Q: What does Boltzmann equation in r2SCAN give for PdF2-type MgF2?
A: The coherence fraction κC/(κP + κC) at 300 K from r2SCAN BTE calculations is 9.00 %, the κL anisotropy (max/min) at 300 K from the r²SCAN phonon BTE is 1.00, the worst-direction phonon thermal conductivity kph at 300 K (Boltzmann transport, r2SCAN) is 9.76 W m⁻¹ K⁻¹, the mean phonon Γ/ω (r2SCAN, 300 K) is 1.7 % and the direction-averaged lattice contribution to the thermal conductivity at 300 K from Boltzmann transport theory at the r2SCAN level is 9.76 W m⁻¹ K⁻¹.
In experiments on MgF2 (P42/mnm), the thermal conductivity is 15 W/(m K) (293 K).

Task: estimate the r2SCAN+U result for TiNb2O3 (P4/mmm).
Answer: cell volume per atom 12.1 A^3/atom

Q: What does DFT (r2SCAN) give for monoclinic MnGeO4(011) surface (P21/c)?
A: The ionization potential is 7.74 eV.

Task: estimate the G₀W₀@r2SCAN (with r2SCAN's spin-orbit coupling added) result for triclinic Ba2SrAu2Al2O5 (P1).
Answer: calculated direct QP gap (G₀W₀+SOC) 0.74 eV and smallest vertical gap minus band gap by single-shot GW including spin-orbit effects 0.11 eV

Task: estimate the DFT (r2SCAN) result for rhombohedral CaMgHf3C2O3 (R3m).
Answer: magnetic moment per atom 0.00 Bohr magnetons per atom

Task: estimate the DFT (r2SCAN) result for monoclinic GaPON2 (Cm).
Answer: theoretical density 3.85 g/cc, formation energy with respect to competing phases 118 meV per atom and cohesive energy 4.72 eV atom⁻¹

Q: What does DFT (r2SCAN) give for hexagonal HfN(10-12) surface (P63/mmc)?
A: The surface energy is 2.07 J m-2.

Q: What does DFT (r2SCAN) give for cubic Ra4Re6O19 (I23)?
A: The orientationally averaged coefficient of linear thermal expansion αL at 300 K from fully quasiharmonic r²SCAN calculations is 5.7 ppm/K, the absolute ratio of negative- to positive-Grüneisen mode contributions to thermal expansion at 300 K, calculated with r²SCAN is 0.00 % and the estimated high-temperature product of volumetric thermal expansion coefficient and isothermal bulk modulus (r2SCAN) is 2.87 MPa/K.

Q: What does DFT (r2SCAN) give for cubic antiperovskite Mn3CuN?
A: The cell volume per atom is 12.2 A^3/atom.

Task: estimate the DFT (r2SCAN) result for hexagonal Ti4ZnC3 (P63/mmc).
Answer: theoretical density 5.08 g/cc, formation energy with respect to competing phases 28 meV per atom, cohesive energy 6.21 eV atom⁻¹ and N(EF) 0.25 per eV per atom

Task: estimate the DFT (r2SCAN) result for orthorhombic Mg2PbN (Cmcm).
Answer: formation energy -0.52 eV atom⁻¹

Task: estimate the DFT (r2SCAN) result for the (001) surface of SrLaAlO4 (P21/c).
Answer: ionization potential 4.47 eV

Q: What does PBEsol, an upper bound give for triclinic Bi12WMo3Te2O36 (P1)?
A: The ferroelectric double-well depth is 10.8 meV per atom and the polarisation reversal barrier is 10.8 meV per atom.

Q: What does DFT (r2SCAN) give for orthorhombic MgIn5Ga (Pbcm)?
A: The ⟨ε2^inter⟩ (λ = 800–2500 nm) is 106.0, the mean absorption cross section per unit volume of a small sphere in water at wavelengths from 700 to 1350 nm is 1.0 μm² per μm³ and the mean absorption cross section per unit volume of a small sphere in water at wavelengths from 400 to 700 nm is 3.9 μm² per μm³.

Q: What does hybrid DFT (HSE06) give for GaAl4N5 (R3m)?
A: The calculated direct band gap is 4.66 eV and the calculated fundamental gap including spin–orbit effects is 4.65 eV.

Q: What does DFT (r2SCAN) give for hexagonal Sr10O(AsO4)6 (P-6)?
A: The formation energy is -2.53 eV atom⁻¹.

Task: estimate the r2SCAN+rVV10 result for trigonal Hg3HfTe2Br6 (P-3m1).
Answer: bulk modulus B 23 GPa

Q: What does r2SCAN, for one domain at 0 K give for trigonal Zn16Zr15TiN32 (P3m1)?
A: The absolute c-axis piezoelectric strain coefficient d33 is 1.6 pC/N.

Q: What does hybrid DFT (HSE06) give for HfAs2S2 (R-3m)?
A: The calculated band gap Eg is 0.42 eV.

Task: estimate the DFT (r2SCAN) result for monoclinic RbSc5Te8(20-1) surface (C2/m).
Answer: surface energy 0.22 J m-2

Task: estimate the Boltzmann equation in PET-OMat, on a structure that the potential relaxed and DFT didn't result for triclinic InV7O18 (P-1) (temperature: 300).
Answer: mean ratio of phonon linewidth to phonon frequency at 300 K from the Boltzmann equation with MLIP force constants 9.34 %

Q: What does DFT (r2SCAN) give for Cu2V2Te3 (P63/mmc)?
A: The bulk modulus B is 69 GPa.

Q: What does hybrid DFT (HSE06) give for orthorhombic SrTaNbO4 (Pmc21)?
A: The magnetic moment per atom is 0.00 Bohr magnetons per atom.

Task: estimate the Boltzmann equation in r2SCAN+rVV10 result for monoclinic CsRb2Ag2GaSeS3 (P21/c) (temperature: 300).
Answer: mean phonon Γ/ω (r2SCAN+vdW, 300 K) 10.5 %